Y₃NTe₃ (P2₁/c)
functional: r2SCAN with spin–orbit coupling
Seebeck coefficient S of the undoped material at 600 K: 508 uV/K

Bi₂Ge₃S₆ (R3m)
functional: r2SCAN with spin–orbit coupling
remark: The undoped crystal's own electrons and holes change the coefficient by 10 μV/K or more up to 10²¹ per cm³ at 300 K, up to 10²¹ at 600 K and up to 10²¹ at 900 K, and the second set's often at heavier doping and lower temperature too. Those values, of which some even have their sign reversed, hang on the overlap, and on giving electrons and holes the same relaxation time. r2SCAN can close a real gap. HSE06 gives these bands no gap
intrinsic Seebeck coefficient along the c axis at 300 K: 14 uV/K
intrinsic Seebeck coefficient along the c axis at 600 K: 26 uV/K
intrinsic Seebeck coefficient along the c axis at 900 K: 40 uV/K

Sc₂Te₃ (scandium telluride) (P2₁/m)
functional: r2SCAN with spin–orbit coupling
remark: The undoped crystal's own electrons and holes change the coefficient by 10 μV/K or more up to 10¹⁸ per cm³ at 300 K, up to 10¹⁹ at 600 K and up to 10²⁰ at 900 K, and the second set's often at heavier doping and lower temperature too. Those values hang on the gap, and on giving electrons and holes the same relaxation time. r2SCAN usually makes a gap too narrow. HSE06 gives these bands a gap of 0.56 eV
Seebeck coefficient along the maximum-conductivity direction at zero doping and T = 600 K: -1 uV/K
undoped Seebeck coefficient along the second-best conducting direction at 300 K: -3 uV/K
undoped Seebeck coefficient along the second-best conducting direction at 600 K: 7 uV/K

HfS₂ (hafnium sulfide) (P6₃/mmc)
functional: r2SCAN with spin–orbit coupling
remark: The undoped crystal's own electrons and holes change the coefficient by 10 μV/K or more up to 10¹⁸ per cm³ at 900 K, and the second set's often at heavier doping and lower temperature too. Those values hang on the gap, and on giving electrons and holes the same relaxation time. r2SCAN usually makes a gap too narrow. HSE06 gives these bands a gap of 1.82 eV
undoped a-axis Seebeck coefficient at 600 K: -454 uV/K
intrinsic Seebeck coefficient along the c axis at 600 K: 480 uV/K